Ti8Al2Sn3N4 [Pm] by r2SCAN -> bulk elastic modulus 152 GPa
ScRhO3 [R32] by r2SCAN -> bulk elastic modulus 218 GPa
Ni5Zn3Ga2 [C2/m] by r2SCAN -> bulk elastic modulus 174 GPa
SrCe2O4 [Cc] by r2SCAN -> bulk elastic modulus 97 GPa
monoclinic LiBi3O8 [P21/c] by r2SCAN -> bulk elastic modulus 108 GPa
rhombohedral CsHf4N5 [R-3m] by r2SCAN+rVV10 -> bulk elastic modulus 174 GPa
monoclinic BaCuInS3 [Cm] by r2SCAN+rVV10 -> bulk elastic modulus 53 GPa
tetragonal Zr2NbTe2 [I4/mmm] by r2SCAN+rVV10 -> bulk elastic modulus 56 GPa
KLa3Te4 [R-3m] by r2SCAN -> bulk elastic modulus 37 GPa
trigonal SnAs2O6 [P-31m] by r2SCAN -> bulk elastic modulus 129 GPa
monoclinic TaVMo2B4 [Pm] by r2SCAN -> bulk elastic modulus 307 GPa
half-Heusler MnNiSb by r2SCAN -> bulk elastic modulus 111 GPa
tetragonal Zn2SnGeAs4 [I-4] by r2SCAN -> bulk elastic modulus 66 GPa
monoclinic CoPt2 [C2/m] by r2SCAN -> bulk elastic modulus 238 GPa
orthorhombic calcium indium sulfide [Cccm] by r2SCAN -> bulk elastic modulus 40 GPa
orthorhombic Hf2AuB3 [Cmcm] by r2SCAN -> bulk elastic modulus 225 GPa